Simulation summary

Calculations on K₂Li₄BiSb (Pmm2, No. 25) (uniaxial [001] strain of -2.25%, laterally clamped) with HSE06 yield a calculated band gap of 1.18 eV. Calculations on Ti₆InBi (P6̄m2, No. 187) with HISS yield a density of states within about 0.2 eV of the Fermi level of 0.823 states/eV per atom. With MS-PBEl, we obtain for Cu2CdVS2Se2 (Fmm2) (on the lattice of Cu2CdSnS2Se2) a density of states within about 0.2 eV of the Fermi level of 0.446 states/eV per atom, a spin polarisation near the Fermi level of 90.16 % and a largest spin moment on one atom of 1.566 μB. Calculations on ordered Mg₀.₇₅Zn₀.₂₅Se₀.₇₅Te₀.₂₅ (Pm, No. 6) with HSE06 yield a volume of 27.1 Å³/atom. With HSE06, we obtain for K₂Cd₂OSe₂ (C2/m, No. 12) ((010)-plane biaxial strain: +1.5%) a longest distance from O to its first shell of neighbours of 2.121 Å and a strain normal to the (010) plane of -0.676 %. Calculations on In2BiSbSe4 (P2/m) (+1.6% biaxial strain in the (001) plane, other dimensions held) with r²SCAN yield a mean distance to the nearest neighbour of 3.011 Å, a shortest distance from Bi to its first shell of neighbours of 2.997 Å and a longest distance from Bi to its first shell of neighbours of 3.000 Å. Calculations on Cd₄Zn₂Se₅Te (P3m1, No. 156) with r²SCAN (remark: without LO-TO splitting) yield a highest zone-center phonon of 223 cm-1. With PBEsol, we obtain for Ta₂NbW₅ (Pmm2, No. 25) a lowest optical phonon at the zone centre (negative if imaginary) of 96.37 cm⁻¹, an electron-phonon coupling constant λ of 0.509 and an electrons' mean free path at 300 K of 3.568 nm. Calculations on NaAg3HfS4 (P-43m) (+2.25% shear strain between [001] and [110]) with AM05 yield a calculated smallest direct gap of 1.780 eV. With HSEsol, we obtain for Sn₃S₅Se (P31m, No. 157) ((0001)-plane biaxial strain: +0.75%) a calculated smallest direct gap of 2.178 eV. With B1WC, we obtain for ordered Ga₁.₅Al₀.₅NP (Cm, No. 8) (uniaxial [010] strain of +1.5%, laterally clamped) a calculated band gap of 1.00 eV. With PET-OMat-S (machine-learned potential), we obtain for ordered Cs₁.₅Rb₀.₅Te (P4̄m2, No. 115) a bulk modulus of 10 GPa. Calculations on VGe₃S₈ (Immm, No. 71) with MACE-MPA-0 (machine-learned potential) (remark: not the ground state; doubtful: the cell and its end members may not have kept one structure) yield an energy of mixing from VS2 and GeS2 in the P42/mnm structure of -2.822 meV/atom. Calculations on BaSiN₂ (I4̄2d, No. 122) ((110)-plane biaxial strain: +1.6%) with HSE06 yield a lowest optical phonon at the zone centre (negative if imaginary) of 65.34 cm⁻¹. With PBEsol, we obtain for Al₇As₃Sb₄ (R3m, No. 160) a volume of 26.4 Å³/atom. With r²SCAN, we obtain for Cs2WO2S2 (C2/c) (-0.75% biaxial strain in the (001) plane) a lowest optical phonon at the zone centre (negative if imaginary) of 23.70 cm⁻¹, a mean electronic relative permittivity of 3.117 and a long-wavelength refractive index (mean over directions) of 1.765.